Calculated properties

Crystal & Space group & System & Method & Remark & Result \\
\hline
monoclinic hafnium dioxide & - & W-Zr pair (WHf–ZrHf), charge +1, spin 1/2, about C1 symmetry, nucleus: W with 7 O at 1.91 to 2.21 Å, part of the defect and with the most spin & hybrid DFT (HSE06) & - & net spin on the atom (in its Voronoi cell) 0.764 electrons; net s spin on the atom (in its PAW sphere) 0.042 electrons; net p spin on the atom (in its PAW sphere) 0.003 electrons; net d spin on the atom (in its PAW sphere) 0.743 electrons \\
hexagonal lanthanum(III) oxide & - & Cu-on-La substitution (CuLa), charge +2, spin 1, about C1 symmetry, nucleus: La with 7 O at 2.33 to 2.77 Å, 2.75 Å from the atom with the most spin & hybrid DFT (HSE06) & a lower, rearranged state exists & net spin on the atom (in its Voronoi cell) -0.010 electrons; net p spin on the atom (in its PAW sphere) -0.002 electrons; net d spin on the atom (in its PAW sphere) -0.004 electrons; net f spin on the atom (in its PAW sphere) -0.001 electrons \\
zincblende indium monophosphide & F-43m & Si-vacancy pair (SiIn–VP), charge +1, spin 1/2, about Cs symmetry, nucleus: P with 4 In at 2.55 to 2.57 Å, 6.27 Å from the atom with the most spin & PBEsol on HSE06 geometries & - & net spin on the atom (in its Voronoi cell) 0.021 electrons \\
ordered Hf0.5Zr0.5O2 & Pc & Ta-on-Hf substitution (TaHf), polar orthorhombic phase, Hf and Zr in alternate (001) planes, charge -1, spin 1, about C1 symmetry, nucleus: Zr with 7 O at 2.05 to 2.33 Å, 3.36 Å from the atom with the most spin & PBEsol on HSE06 geometries & - & net spin on the atom (in its Voronoi cell) 0.068 electrons \\